[HSE06] Rb2CdF2Cl2 [I4/mmm, No. 139], (100) facet, 4.6-Å-thick slab: theoretical smallest direct gap = 5.557 eV
[GW (G0W0 from r2SCAN)] Ga2AlP2Sb [Cm], (010) surface, 4.0 Å film: theoretical smallest direct gap = 3.362 eV